Computed values

| Compound | System | Functional | Remark | Result |
|---|---|---|---|---|
| defect complex of an oxygen vacancy and an added nitrogen atom near the a-Al2O3/a-InGaZnO4 heterointerface | z = 5.1 Å into amorphous Al2O3, with z = 0 at interface 1 | r2SCAN meta-GGA | one site in one model; not checked against measurements | energy released on binding a free N atom, with the defect in charge state +1 both before and after 4.32 eV; energy released on binding a free N atom, with the defect in charge state 0 both before and after 6.28 eV |
| an O vacancy with added N near the interface of amorphous SiO2 on amorphous InGaZnO4 | 0.7 Å into the amorphous InGaZnO4 from interface 2 | HSE06 hybrid DFT | one site in one model; a lower structure may be missing; not checked against measurements | energy released on binding a free N atom, with the defect in charge state +2 both before and after 1.96 eV; E_b(N) at E_F = midgap of a-InGaZnO4 (vs. free N atom, E_b > 0 means bound) 1.96 eV; E_b(N) at E_F = E_C of a-InGaZnO4 (vs. free N atom, E_b > 0 means bound) 4.54 eV |
| defect complex of an oxygen vacancy and an added nitrogen atom near the a-HfO2/a-In3GaZn2O8 heterointerface | z = 0.1 Å into amorphous HfO2, with z = 0 at interface 1 | r2SCAN meta-GGA | one site in one model; a lower structure may be missing; includes a wider rearrangement of the stack; not checked against measurements | N binding energy with E_F at the valence band edge of a-In3GaZn2O8 (free-atom reference, positive = bound) 3.08 eV; E_b(N) at E_F = midgap of a-In3GaZn2O8 (vs. free N atom, E_b > 0 means bound) 1.90 eV |
| defect complex of an oxygen vacancy and an added nitrogen atom near the a-HfO2/a-In2O3 heterointerface | z = 1.0 Å into amorphous HfO2, with z = 0 at interface 1 | r2SCAN meta-GGA | one site in one model; a lower structure may be missing; includes a wider rearrangement of the stack; not checked against measurements | energy released on binding a free N atom, with the defect in charge state +2 both before and after 2.63 eV; N binding energy with E_F at the valence band edge of a-In2O3 (free-atom reference, positive = bound) 4.65 eV; E_b(N) at E_F = midgap of a-In2O3 (vs. free N atom, E_b > 0 means bound) 3.52 eV |
| defect complex of an oxygen vacancy and an added nitrogen atom near the a-Al2O3/a-InGaZn4O7 heterointerface | z = 0.7 Å into amorphous Al2O3, with z = 0 at interface 1 | HSE06 hybrid DFT | one site in one model; includes a wider rearrangement of the stack; a lower structure may be missing; not checked against measurements | N binding energy with E_F at the valence band edge of a-InGaZn4O7 (free-atom reference, positive = bound) -0.36 eV; E_b(N) at E_F = midgap of a-InGaZn4O7 (vs. free N atom, E_b > 0 means bound) 1.68 eV; E_b(N) at E_F = E_C of a-InGaZn4O7 (vs. free N atom, E_b > 0 means bound) 4.40 eV |